At the r2SCAN+rVV10 level, the reaction [S]* + Mo(CO)6 → [S]Mo(CO)5* + CO at a full inhibitor layer of hexanethiol (bound by HexSH → C6H13* + S* + ½ H2; 2.6 per nm²) on bare Mo(110) (1.54 nm² cell) (remark: not checked against measurements; the separated products may be too high) shows a ΔE, separated reactants → separated products of 0.15 eV.
At the rev-vdW-DF2 level, the surface reaction cyclo[C(C(C)(CH3))CHCC(C)CHCH](a) → cyclo[C(C(C)(CH2))CHCC(C)CHCH](a) + H(a) on the Ru(10-11) facet (remark: not checked against measurements) shows a surface reaction energy ΔE, each adsorbate in its own cell of 0.05 eV.